Calculated properties

TiRuTe (F-43m), +3% biaxial strain in the (111) plane; rSCAN; electron band mass 0.68 m_e
Li2BiNbO6 (Fm-3m); LDA+U; electron band mass 0.28 m_e
WMoS3Se (Cm), +0.75% biaxial strain in the (100) plane; PBE; electron band mass 0.58 m_e
Al4Se3S (P3m1), -1.5% biaxial strain in the (0001) plane; revPBE+D3(BJ); electron band mass 0.87 m_e
demicheleite-(Cl) (BiSCl) (Pnma); LDA; electron band mass 0.81 m_e
Ba3AlNbO7 (I4mm); PBEsol (remark: doubtful: the gap is so narrow that the bands may be inverted); electron band mass 0.41 m_e
InSe, sheet, +1.2% biaxial strain in its plane; PBE; electron band mass 0.18 m_e
W3MoS8 (Imm2), -2% biaxial strain in the (010) plane; GFN1-xTB (tight binding) (remark: doubtful); electron band mass 1.09 m_e